Computed values

Q: What does rev-vdW-DF2 give for SnReS4 in P3m1 (at 1 GPa)?
A: The lattice constant a is 3.513 Å, the lattice constant c is 11.23 Å, the density is 5.991 g/cm³, the mean distance to the nearest neighbour is 2.486 Å, the shortest distance from Re to its first shell of neighbours is 2.425 Å and the longest distance from Re to its first shell of neighbours is 2.429 Å.

Q: What does DFT-LDA give for willemite-II trisilicon tetranitride?
A: The calculated band gap is 4.0 eV.
Measurements on Si3N4 (amorphous) find a band gap of 5.0 eV (stoichiometric).